Calculated properties

Task: estimate the PET-MAD-S 1.6 (machine-learned potential) result for a sheet of SnTeSe (remark: doubtful: the cell and its end members may not have kept one structure).
Answer: E_mix (reference: SnTe2 and SnSe2 sheets of the same type) 13.96 meV per atom